DFT results

crystal, symmetry, case, functional, remark, result
Pb3Bi2Te2S4, R-3m, (0001) surface, r2SCAN+rVV10, -, surface energy per unit area 0.15 J m-2
Th4AlGe(211) slab, #97, -, RPBE, -, DFT-RPBE adsorption energy Ead of molecularly adsorbed N2 -2.87 eV
Na3YSi2O7, #173, -, DFT-HSE06, -, theoretical band-gap energy 5.76 eV
pyrochlore In2Ir2O7(111) slab, -, -, RPBE, -, adsorption energy of atomic oxygen at the GGA-RPBE level 1.221 eV; energy of adsorption of OOH (GGA-RPBE) 2.97 eV; relative adsorption energy Ead(O) − Ead(OOH) at the RPBE level -1.75 eV
In4SnSe4, Pa-3, -, r2SCAN+rVV10, -, K0 30 GPa
LuInO3, #73, -, DFT-r2SCAN, -, ε∞ (r2SCAN) 4.05
FeCo6Al5(010) slab, #65, -, DFT-r2SCAN, -, electron work function 4.80 eV
Al2CTe, #122, -, r2SCANh, -, net spin moment 0.00 μB per atom
ordered In1.5Ga0.5O3, #148, -, "a search for hops corrected in HSE06 (with a learned potential, which alone relaxed some or all structures)", -, HSE06 migration barrier of interstitial Cu along the lowest-energy path 0.773 eV
ScNiBiO, #129, -, DFT-r2SCAN, the magnetic order is undecided, maximum on-site magnetic moment 0.27 Bohr magnetons; saturation magnetization 0.05 T; magnitude of the spin polarisation of the Fermi-level density of states 43 %; energy of the lowest non-ferromagnetic order relative to the ferromagnetic state 0.0 meV per magnetic atom
stannite Cu2ZnSiTe4, #121, -, "HSE06 with spin-orbit coupling where it matters, averaged at 300 K, over all directions", -, avg. mh* at the HSE06 level 0.40 m_0
ScReAl, #74, -, DFT-r2SCAN, -, density 8.36 g/cm³; energy relative to competing phases 18 meV/atom; cohesive energy per atom 5.47 eV/atom; electronic density of states at the Fermi level N(EF) 0.67 per eV per atom